{"compound": "PtNi4CuAl6", "space_group": "Pm, no. 6", "system": "under uniaxial strain of +0.5% in the [010] direction", "method": "DFT-PBE", "near-Fermi-level density of states (DOS, window half-width ≈ 0.4 eV) [states/eV per atom]": 0.328}
{"compound": "Li2SrTa2S7", "space_group": "I4/mmm", "method": "DFT-PBEsol", "near-Fermi-level density of states (DOS, window half-width ≈ 0.4 eV) [states/eV per atom]": 0.165}
{"compound": "ZrW3Si4", "space_group": "Cmc21, no. 36", "method": "DFT-PBEsol", "near-Fermi-level density of states (DOS, window half-width ≈ 0.4 eV) [states/eV per atom]": 0.583}
{"compound": "Hf2CrN3", "space_group": "C2/m, no. 12", "system": "Immm-ordered", "method": "DFT-r2SCAN", "near-Fermi-level density of states (DOS, window half-width ≈ 0.4 eV) [states/eV per atom]": 0.271, "DOS spin polarization near EF [%]": -0.55, "largest local spin magnetic moment μ_spin [μB]": 2.823}
{"compound": "PdReS4", "space_group": "Imma, no. 74", "method": "DFT-PBEsol", "near-Fermi-level density of states (DOS, window half-width ≈ 0.4 eV) [states/eV per atom]": 0.588}
{"compound": "TiZrGeSi3", "space_group": "C222, no. 21", "method": "DFT-PBE", "near-Fermi-level density of states (DOS, window half-width ≈ 0.4 eV) [states/eV per atom]": 0.347}
{"compound": "NbW3S4Se4", "space_group": "Pm, no. 6", "system": "under uniaxial strain of +0.75% in the [010] direction", "method": "PBE+D3(BJ)", "near-Fermi-level density of states (DOS, window half-width ≈ 0.4 eV) [states/eV per atom]": 0.251, "energy relative to the unstrained structure [meV per atom]": 0.606, "σ (uniaxial, tension positive) [GPa]": 1.441}
{"compound": "Hf3Nb3Al2C4", "space_group": "P-3m1, no. 164", "system": "under uniaxial strain of +1.5% in the [0001] direction", "method": "DFT-PBE", "near-Fermi-level density of states (DOS, window half-width ≈ 0.4 eV) [states/eV per atom]": 0.315, "energy relative to the unstrained structure [meV per atom]": 2.459, "σ (uniaxial, tension positive) [GPa]": 3.978}
{"compound": "WSn3STe7", "space_group": "Pm, no. 6", "method": "r2SCAN+rVV10", "near-Fermi-level density of states (DOS, window half-width ≈ 0.4 eV) [states/eV per atom]": 0.436}
{"compound": "TaNb5As3P3", "space_group": "Cm", "method": "RPBE", "near-Fermi-level density of states (DOS, window half-width ≈ 0.4 eV) [states/eV per atom]": 0.281}
{"compound": "LuMn4Al8", "space_group": "I4/mmm, no. 139", "system": "under 4 GPa", "method": "DFT (LDA)", "near-Fermi-level density of states (DOS, window half-width ≈ 0.4 eV) [states/eV per atom]": 0.640}
{"compound": "TiMo2ReS8", "space_group": "Imm2, no. 44", "system": "under uniaxial strain of +0.5% in the [100] direction", "method": "rSCAN", "near-Fermi-level density of states (DOS, window half-width ≈ 0.4 eV) [states/eV per atom]": 0.166}
{"compound": "pyrite-type platinum diantimonide", "space_group": "Pa-3, no. 205", "method": "DFT (LDA)", "near-Fermi-level density of states (DOS, window half-width ≈ 0.4 eV) [states/eV per atom]": 0.186}
{"compound": "Ta3Ru5B2", "space_group": "P4/mbm, no. 127", "system": "under uniaxial strain of -2.4% in the [110] direction", "method": "DFT-r2SCAN", "near-Fermi-level density of states (DOS, window half-width ≈ 0.4 eV) [states/eV per atom]": 0.226}
{"compound": "lanthanum disilicide", "space_group": "P4132, no. 213", "method": "revTPSS", "near-Fermi-level density of states (DOS, window half-width ≈ 0.4 eV) [states/eV per atom]": 0.665}
{"compound": "Fe2SnSi", "space_group": "P-6m2, no. 187", "method": "DFT-PBE", "near-Fermi-level density of states (DOS, window half-width ≈ 0.4 eV) [states/eV per atom]": 0.741, "DOS spin polarization near EF [%]": -50.15, "largest local spin magnetic moment μ_spin [μB]": 1.495}
{"compound": "W5Ge3", "space_group": "P63/mcm, no. 193", "method": "rev-vdW-DF2", "near-Fermi-level density of states (DOS, window half-width ≈ 0.4 eV) [states/eV per atom]": 0.682}
{"compound": "cadmium germanium arsenide", "space_group": "Amm2, no. 38", "method": "RPBE", "near-Fermi-level density of states (DOS, window half-width ≈ 0.4 eV) [states/eV per atom]": 0.286}
{"compound": "alpha-RhBi2", "system": "+1.5% equibiaxial strain in (001)", "method": "DFT (LDA)", "near-Fermi-level density of states (DOS, window half-width ≈ 0.4 eV) [states/eV per atom]": 0.392}
{"compound": "RhCu3Al8", "space_group": "C2, no. 5", "method": "optB88-vdW", "near-Fermi-level density of states (DOS, window half-width ≈ 0.4 eV) [states/eV per atom]": 0.361}
{"compound": "BeAu4Se6", "space_group": "R-3m, no. 166", "method": "rSCAN", "near-Fermi-level density of states (DOS, window half-width ≈ 0.4 eV) [states/eV per atom]": 0.325}
{"compound": "Pt8Bi2Te", "space_group": "P4/mmm, no. 123", "system": "under 3 GPa", "method": "DFT (LDA)", "near-Fermi-level density of states (DOS, window half-width ≈ 0.4 eV) [states/eV per atom]": 0.422}
{"compound": "violarite (FeNi2S4)", "space_group": "Fd-3m", "method": "DFT-r2SCAN", "near-Fermi-level density of states (DOS, window half-width ≈ 0.4 eV) [states/eV per atom]": 0.509}
{"compound": "Ni9Pt2Pd", "space_group": "P4/mmm, no. 123", "method": "DFT (LDA)", "near-Fermi-level density of states (DOS, window half-width ≈ 0.4 eV) [states/eV per atom]": 1.491, "DOS spin polarization near EF [%]": -51.40, "largest local spin magnetic moment μ_spin [μB]": 0.698}